Calculations on a Zn atom (bonded to 4 O; 3.90 Å from the defect) at interstitial H (charge +1; as a hydroxyl; nearest metals In at 2.6 Å, In at 2.7 Å, Zn at 3.0 Å, Zn at 3.6 Å and Zn at 3.8 Å) in reduced-density amorphous InGaZnO4 (ρ = 4.75 g cm⁻³) with r2SCAN meta-GGA (remark: such values missed their lab check; a learned potential made the glass) yield a ⁶⁷Zn C_Q of 23.8 MHz and an electric field gradient asymmetry parameter of 0.81.